Computed values

[DD-PBE0 on HSE06 geometries] α-aluminium oxide (R3̄c, No. 167), O-site As, charge 0, spin 1/2, about C2 symmetry, nucleus: O with 4 Al at 1.80 to 2.17 Å, 2.82 Å from the atom with the most spin, mean of 2 alike: isotropic ¹⁷O hyperfine coupling a = -8.57 MHz, axial ¹⁷O hyperfine coupling b (A∥ = a + 2b) = -2.08 MHz, quadrupole coupling eQVzz/h of ¹⁷O = 2.30 MHz, net spin on the atom (in its Voronoi cell) = 0.011 electrons
[HSE06 ΔSCF on r2SCAN geometries] beta-trisilicon tetranitride, complex formed by antisite Si on the N sublattice and a N vacancy, charge +2, on the N site with 3 Si at 1.73 to 1.74 Å and the N site with 3 Si at 1.73 Å, atom: N with 4 Si at 1.86 to 1.92 Å, 1.9 Å from the defect (remark: such values missed their lab check): core-level N 1s binding-energy shift (relative to the same site in the perfect crystal) = 2.39 eV, core-level N 1s binding-energy shift (relative to the mean over N's sites in the perfect crystal) = 2.09 eV
[RPBE//rev-vdW-DF2] ZnCl₂(ads) → ZnCl(ads) + Cl(ads) on the Ni(111) surface: activation barrier from the adsorbed reactant = 0.10 eV, energy of the transition state relative to the gas-phase reactant = -0.46 eV
[scalar-relativistic r2SCAN] an isolated pair of neutral N and Mg atoms, lowest electronic state found, spin-unrestricted: expectation value of S² (1.3 Å apart) = 0.75, expectation value of S² (1.4 Å apart) = 1.39, expectation value of S² (1.5 Å apart) = 1.37, expectation value of S² (1.6 Å apart) = 1.37, expectation value of S² (1.8 Å apart) = 1.40, expectation value of S² (2 Å apart) = 3.76
[PBEsol on r2SCAN geometries] copper (Cu) (Fm3̄m, No. 225), vacancy-assisted Hf migration, Cu-site substitutional–vacancy pair, vacancy also on the Cu site (remark: not checked against measurements): migration barrier (in all three dimensions) = 0.71 eV, top of the highest hop in which the guest moves (above the lowest guest-vacancy pair) = 0.40 eV, solute-vacancy binding energy (positive if they attract) = 0.25 eV
[a collision-limit estimate on r2SCAN-D4//PBE0-D3(BJ)] gas-phase reaction SbH2F → SbH2 + F (remark: not checked against measurements): log10 of an upper bound on the high-pressure rate constant in s⁻¹ (200 °C) = -29.9, log10 of an upper bound on the high-pressure rate constant in s⁻¹ (300 °C) = -21.8, log10 of an upper bound on the high-pressure rate constant in s⁻¹ (400 °C) = -16.1
[RPBE] Cu_3 on O-terminated TiN(111), O filling every site of the next N layer, no chemical reaction with the support (remark: the same calculation in r2SCAN+rVV10 missed its lab check; an idealized termination): energy of the heaped or upright form less the flat-lying form = -0.47 eV
[transition-state theory on r2SCAN+rVV10] methylated amorphous SiO₂ as a model for SiOCH, with 2.8 Si–CH₃ nm⁻² and 1.4 OH nm⁻², reaction C3H9Si* + H2 → C3H10Si + H* at a full inhibitor layer of (diethylamino)trimethylsilane (bound by SiMe3(NEt2) + H* → SiC3H9* + C4H11N; 0.7 per nm²), 1.45 nm² slab cell, gas phase at 10 Pa (remark: this method missed its lab check on layers' densities and losses; one patch of a glass that a learned potential made; the slab may have a lower form): log10 of the net rate per site in s⁻¹, ignoring competing reactions (150 °C) = -28.1, log10 of the net rate per site in s⁻¹, ignoring competing reactions (250 °C) = -22.2, log10 of the net rate per site in s⁻¹, ignoring competing reactions (350 °C) = -18.2, log10 of the net rate per site in s⁻¹, ignoring competing reactions (450 °C) = -15.3